DFT results

DFT-r2SCAN run on NaNb2O4 (space group P-6m2) finished: E_f = -2.55 eV per atom
r2SCAN+rVV10 run on KSiF5·H2O (space group Cmme) finished: E_f = -2.75 eV per atom
DFT-r2SCAN run on calcium peroxide (space group Pnma) finished: E_f = -2.13 eV per atom; vs experiment: CaO2 (I4/mmm): formation enthalpy = -2.278 eV/atom (298 K)
r2SCAN+U run on Bi2Mn2O7 (space group Fd-3m) finished: E_f = -1.60 eV per atom
DFT-PBE run on Ca2Zr5O12 (space group P1) finished: E_f = -3.35 eV per atom
r2SCAN+rVV10 run on CrVO(PO4) (space group Imma) finished: E_f = -2.47 eV per atom
DFT-PBE run on Mo3Al8 (space group C2/m) finished: E_f = -0.32 eV per atom
r2SCAN+U run on NiTiIrO6 (space group P312) finished: E_f = -1.66 eV per atom
r2SCAN+rVV10 run on SiPS2 (space group P2/m) finished: E_f = -0.51 eV per atom
r2SCAN+rVV10 run on Cu5O2(SeO3)2Cl2 (space group P-1) finished: E_f = -0.83 eV per atom
DFT-r2SCAN run on Mn2CoGe2 (space group Pmma) finished: E_f = -0.17 eV per atom
DFT-PBEsol run on Rb3Tl7S5 (space group P1) finished: E_f = -0.53 eV per atom
r2SCAN+rVV10 run on Ca(OH)2·H2O (space group P21/m) finished: E_f = -1.68 eV per atom
DFT-HSE06 run on BaSrDyNbO6 (space group F-43m) finished: E_f = -3.17 eV per atom
r2SCANh run on Ca2RuH4 (space group I4/mmm) finished: E_f = -0.59 eV per atom
DFT-HSE06 run on KTlF4 (space group P3121) finished: E_f = -2.25 eV per atom